First-principles data

- amorphous SiO2 with 4.1 OH/nm², MoO2Cl2 adsorbed on a full inhibitor layer of dichlorodimethylsilane (bound by SiMe2Cl2 + H* → SiC2H6Cl* + HCl; 2.8 per nm²), 10 Pa gas pressure, 1.45 nm² cell: transition-state theory on rev-vdW-DF2//r2SCAN+rVV10 (remark: not checked against measurements; one patch of a glass that a learned potential made; the slab has a lower form; with estimated vibrations) log10 of the fractional coverage of physisorbed or chemisorbed intact molecules in equilibrium with the gas at 400 °C, not counting reactions -10.6
- bare Ru(0001), CF3C2H4SH adsorbed, 1.01 nm² cell, gas at 10 Pa: transition-state theory on rev-vdW-DF2//r2SCAN+rVV10 (remark: this method missed its lab check on desorption) log10 of the fractional coverage of physisorbed or chemisorbed intact molecules in equilibrium with the gas at 250 °C, not counting reactions 0.0
- bare Mo(110), Mo(CO)6 adsorbed on a full inhibitor layer of benzotriazole (bound by benzotriazole → C6H5N3*; 2.0 per nm²), less one molecule per cell,, 1.54 nm² cell, gas at 10 Pa: transition-state theory on rev-vdW-DF2//r2SCAN+rVV10 (remark: not checked against measurements; the adsorbed molecule has taken so much charge that it has all but reacted; with estimated vibrations) log10 of the fractional coverage of physisorbed or chemisorbed intact molecules in equilibrium with the gas at 250 °C, not counting reactions 0.0
- clean (111) surface of platinum, dicarbonyl(cyclopentadienyl)(ethyl)ruthenium adsorbed, 10 Pa gas pressure, 1.07 nm² cell: transition-state theory on r2SCAN+rVV10 (remark: its electronic state is in doubt) log10 of the fractional coverage of physisorbed or chemisorbed intact molecules in equilibrium with the gas at 250 °C, not counting reactions 0.0
- clean TiN(100), MoCl5 adsorbed on a full inhibitor layer of acetic acid (bound by AcOH → C2H3O2* + ½ H2; 5.6 per nm²), less one molecule per cell,, 10 Pa gas pressure, 1.78 nm² cell: transition-state theory on r2SCAN+rVV10 (remark: not checked against measurements; with estimated vibrations) log10 of the fractional coverage of physisorbed or chemisorbed intact molecules in equilibrium with the gas at 400 °C, not counting reactions 0.0
- amorphous Si3N4 with 4.3 NH2 and 4.3 NH per 100 Å² of surface, pyrrole adsorbed, 10 Pa gas pressure, 1.16 nm² cell: transition-state theory on HSE06-D3(BJ)//r2SCAN+rVV10 (remark: not checked against measurements; one patch of a glass that a learned potential made; the slab has a lower form) log10 of the fractional coverage of physisorbed or chemisorbed intact molecules in equilibrium with the gas at 250 °C, not counting reactions -4.5
- hydroxylated monoclinic ZrO2(-111) with 4.5 bridging OH nm⁻², dicarbonyl(methylcyclopentadienyl)(nitrosyl)molybdenum adsorbed, 10 Pa gas pressure, 1.33 nm² cell: transition-state theory on ωB97M-V//r2SCAN+rVV10 (remark: not checked against measurements) log10 of the fractional coverage of physisorbed or chemisorbed intact molecules in equilibrium with the gas at 250 °C, not counting reactions -4.5
- amorphous HfO2 with 6.7 OH/nm², bis(ethylcyclopentadienyl)ruthenium adsorbed on a full inhibitor layer of butanethiol (bound by BuSH + OH* → C4H9S* + H2O; 3.3 per nm²), 10 Pa gas pressure, 1.19 nm² cell: transition-state theory on optB88-vdW//r2SCAN+rVV10 (remark: not checked against measurements; one patch of a glass that a learned potential made; with estimated vibrations) log10 of the fractional coverage of physisorbed or chemisorbed intact molecules in equilibrium with the gas at 250 °C, not counting reactions -5.3
- amorphous TiO2 with 4.1 OH/nm², MoCl5 adsorbed on a full inhibitor layer of butanethiol (bound by BuSH + OH* → C4H9S* + H2O; 2.7 per nm²), less one molecule per cell,, 10 Pa gas pressure, 1.46 nm² cell: transition-state theory on rev-vdW-DF2//r2SCAN+rVV10 (remark: not checked against measurements; one patch of a glass that a learned potential made; with estimated vibrations) log10 of the fractional coverage of physisorbed or chemisorbed intact molecules in equilibrium with the gas at 400 °C, not counting reactions -2.9
- amorphous Al2O3 with 7.2 OH/nm², WF6 adsorbed on a full inhibitor layer of acetic acid (bound by AcOH + OH* → C2H3O2* + H2O; 5.4 per nm²), 10 Pa gas pressure, 1.11 nm² cell: transition-state theory on r2SCAN+rVV10 (remark: not checked against measurements; one patch of a glass that a learned potential made; the reference layer relaxed to a lower form; the slab has a lower form; with estimated vibrations) log10 of the fractional coverage of physisorbed or chemisorbed intact molecules in equilibrium with the gas at 400 °C, not counting reactions -10.3
- buckled-dimer p(2×2) phase of the clean (100) face of silicon, PH3 adsorbed, 10 Pa gas pressure, 1.18 nm² cell: transition-state theory on HSE06-D3(BJ)//r2SCAN+rVV10 (remark: not checked against measurements) log10 of the fractional coverage of physisorbed or chemisorbed intact molecules in equilibrium with the gas at 250 °C, not counting reactions 0.0
- bare W(110), bis(ethylbenzene)molybdenum adsorbed on a full inhibitor layer of butanethiol (bound by BuSH → C4H9* + S* + ½ H2; 2.7 per nm²), less one molecule per cell,, 1.48 nm² cell, gas at 10 Pa: transition-state theory on optB88-vdW//r2SCAN+rVV10 (remark: not checked against measurements; a structure isn't fully relaxed; with estimated vibrations) log10 of the fractional coverage of physisorbed or chemisorbed intact molecules in equilibrium with the gas at 250 °C, not counting reactions -1.9
- 2×1 reconstruction of the Si0.5Ge0.5 (100) surface terminated with one hydrogen per dimerized atom, PCl3 adsorbed, 10 Pa gas pressure, 1.22 nm² cell: transition-state theory on rev-vdW-DF2//r2SCAN+rVV10 (remark: not checked against measurements; one random arrangement of the alloy) log10 of the fractional coverage of physisorbed or chemisorbed intact molecules in equilibrium with the gas at 250 °C, not counting reactions -9.5
- clean (111) surface of copper, TiBr4 adsorbed, 10 Pa gas pressure, 0.88 nm² cell: transition-state theory on r2SCAN+rVV10 log10 of the fractional coverage of physisorbed or chemisorbed intact molecules in equilibrium with the gas at 250 °C, not counting reactions 0.0
- amorphous Ta2O5 with 4.7 OH/nm², bis(ethylcyclopentadienyl)ruthenium adsorbed on a full inhibitor layer of butylphosphonic acid (bound by BuPO3H2 + OH* → PC4H10O3* + H2O; 4.7 per nm²), less one molecule per cell,, 10 Pa gas pressure, 1.27 nm² cell: transition-state theory on rev-vdW-DF2//r2SCAN+rVV10 (remark: not checked against measurements; one patch of a glass that a learned potential made; the reference layer relaxed to a lower form; the slab has a lower form; with estimated vibrations) log10 of the fractional coverage of physisorbed or chemisorbed intact molecules in equilibrium with the gas at 250 °C, not counting reactions -8.6
- OH-passivated 4H-SiC(0001) (one Si–OH bond per topmost Si), (dimethylamino)trimethylsilane adsorbed, 10 Pa gas pressure, 0.98 nm² cell: transition-state theory on optB88-vdW//r2SCAN+rVV10 (remark: not checked against measurements; on the hexagonally stacked one of this polytype's two terraces) log10 of the fractional coverage of physisorbed or chemisorbed intact molecules in equilibrium with the gas at 250 °C, not counting reactions -7.1